According to r2SCAN+rVV10, the reaction La-O + HCl → La-Cl + H-O of one molecule with one La-O bond in non-crystalline La2Hf2O7 (one representative 2.55 Å La–O bond, attacked La bonded to 8 O, leaving O bonded to 1 Hf and 3 La at 101°, 111° and 115° to the bond, before the molecule arrives) (remark: a learned potential made the glass) has a Bader charge of the attacked La of 2.16 e and a Bader charge of the leaving O of -1.36 e.